Ba2Mg6Si2Ge (space group Amm2)
functional: r2SCAN
mean bond length at the Si site for 5-fold coordination: 2.777 Å

Ca3Cu3Ga6SnSi2 (space group C2, monoclinic)
functional: r2SCAN
mean bond length at the Si site for 5-fold coordination: 2.452 Å
mean bond length at the Sn site for 5-fold coordination: 2.689 Å

Ca3Cu3Ga6Sn2Si (space group C2)
functional: r2SCAN
mean bond length at the Si site for 5-fold coordination: 2.461 Å
mean bond length at the Sn site for 5-fold coordination: 2.676 Å

Ca3Ag6Sn4Si2 (space group C2/m, monoclinic)
functional: r2SCAN
mean bond length at the Si site for 5-fold coordination: 2.558 Å
mean bond length at the Sn site for 5-fold coordination: 2.760 Å

EuMg2SiGe (space group Cmcm)
functional: PBEsol
mean bond length at the Si site for 5-fold coordination: 2.641 Å